Computed values

SOGGA11 predicts that a carbon substitutional on sulfur (site 1 of 3) in orthorhombic GeS₂ (space group Fdd2, #43) (1/24 substitution) (remark: doubtful: it includes the strain energy of another functional's geometry) has an energy of substitution of 4.4 eV.